Computed values

When the reaction Si-O + H2O → Si-OH + H-O of one molecule with one Si-O bond in amorphous phase of ZrSiO4 (3 typical bonds, averaged) is calculated with PBE0-D3(BJ) on r2SCAN+rVV10 geometries (remark: barely checked against measurements; a learned potential made the glass; probably about 0.2 eV too low, to judge by coupled cluster on molecules; the search is unsure in glasses with a metal; at some sites the attacked bond doesn't fully break; at some sites a higher saddle may lie on the way; at some sites the H passes by way of another atom), the ETS (vs. free gas + empty glass) is 1.22 eV.
When an interstitial Hf atom in quartz (SiO2) in P3_221 (in the most stable geometry along its diffusion pathway) is calculated with r²SCAN (remark: depends on the cell's size; a rival form or path lies close; not checked against measurements), the minimum principal component of the elastic dipole tensor, charge state +4, Fermi level at the valence band maximum (positive for expansion) is -11.4 eV, the middle eigenvalue of the elastic dipole tensor, charge state +4, EF at the valence band maximum (positive for lattice expansion) is -2.6 eV and the highest elastic dipole principal value for the defect with charge +4, Fermi level at the top of the valence band (expansion positive) is 0.6 eV.
We ran r2SCAN + Boltzmann transport with a constant mean free path on Ca1 Ir1 Si3 in I4mm (structure optimized with r2SCAN) (remark: this method missed its lab check) and found that its apparent carrier conc. n_Hall at 295 K (from magnitude of avg. RH) is 3.05 ×10²² cm⁻³ and its Hall mobility at 295 K normalized to a 1 nm mean free path is 1.31 cm²/(V s).
We ran LAK on r2SCAN geometries on an O atom (bonded to 1 In and 3 Zn; 2.92 Å from the defect) at an O vacancy holding two H (charge +2; as one H on metal and a hydroxyl; the missing O was bonded to 1 In and 2 Zn; nearest metals Zn at 1.9 Å, In at 2.2 Å, Zn at 2.4 Å, In at 3.1 Å and Zn at 3.6 Å) in amorphous In-Ga-Zn oxide (In:Ga:Zn = 2:1:3) (remark: such values missed their lab check; a learned potential made the glass) and found that its ¹⁷O quadrupolar coupling constant C_Q is 1.59 MHz.
When an O vacancy with added NH near the interface of amorphous Al2O3 on amorphous InGaZnO4 (6.4 Å into the a-InGaZnO4 from interface 1) is calculated with HSE (remark: one site in one model; a metastable level; the glass itself may hold the carrier; the passivant doesn't stay bonded at the defect; this method missed its lab check), the +2/+1 trap level above the valence band edge of amorphous InGaZnO4 is 2.12 eV.
When an O atom (bonded to 2 Ga and 1 Zn; 2.64 Å from the defect) at an O vacancy holding one H (charge -1; as H on metal; the missing O was bonded to 2 In and 1 Ga; nearest metals Ga at 1.5 Å, In at 1.8 Å, In at 2.3 Å, Zn at 3.1 Å and Zn at 3.2 Å) in amorphous phase of InGaZnO4 (3 K/ps quench) is calculated with r²SCAN (remark: not checked against measurements; a learned potential made the glass; it may ionize in a larger cell; metals trap two of the electrons, and in HSE06 such forms are almost never as stable as charge +1; without the cell's charged background, about 0.2 eV higher per unit of positive charge; with the core hole its sign may differ), the ΔEB(O 1s, initial state) with respect to the pristine-film O average is 0.00 eV and the O 1s binding energy shift without final-state effects, relative to the same atom in the absence of the defect is -0.12 eV.
We ran HSE06-D3//r2SCAN+rVV10 on BCl3 on GaN(0001) with the top Ga atoms 75% OH- and 25% H2O-covered (coverage 0.95 per nm², reacted: split into BOHCl2 (with OH from the surface, unbound) and Cl (on Ga), 1 B-Cl bond opened) (remark: not checked against measurements; the slab has an unscreened polarization field; the surface is metastable, as it has a lower form; other products may be lower) and found that its ΔE_ads, reactive, from the gas phase (exothermic < 0) is -2.00 eV.
When P21/c monoclinic ZrO2 with 12.5% La and 6.25% Ti cation-site substitution and 3.12% compensating O-site vacancies (stress-free, Zr26La4Ti2O62 SQS supercell, one configuration) is calculated with LDA, the εr^S (static, mean) is 22.7, the lowest principal static dielectric constant at constant strain is 18.3, the intermediate principal static κ at fixed strain is 23.5 and the largest eigenvalue of the static dielectric tensor at fixed strain is 26.2.